First-principles data

We ran RPBE on F diffusion along the coincidence interface of Cu(111) with N-terminated TiN(111) (matched at 4:3 surface cells, rotated by 30°, TiN strained by -2.4% and -2.4%) (remark: the same calculation in r2SCAN missed its lab check; an idealized interface; some host atoms leave their sites in the lowest form) and found that its energy of the F interstitial relative to the lowest-energy F configuration there is 1.16 eV.